Calculated properties

tetragonal NaNbO3 in P4/mbm by r²SCAN => density 4.58 g/cm³, energy above competing phases 15 meV/atom, cohesive energy 5.93 eV/atom [experiment: NaNbO3 (orthorhombic, Pbcm): density 4.55 g/cm³]
tellurium (Te) in #139 by GGA-PBE => density 6.58 g/cm³, cohesive energy 2.29 eV/atom, states at Fermi level 0.73 per eV per atom [experiment: Te (P3121): cohesive energy 47 kcal/mol; Te (metallic, P3121): density 6.25 g/cm³ (293 K)]
RbY2SbS5 in P21/c by r²SCAN => density 3.73 g/cm³, energy above competing phases 17 meV/atom, cohesive energy 4.63 eV/atom
Mn1 Zn3 in #194 by r²SCAN => density 7.50 g/cm³, energy above competing phases -21 meV/atom, cohesive energy 2.01 eV/atom, states at Fermi level 0.39 per eV per atom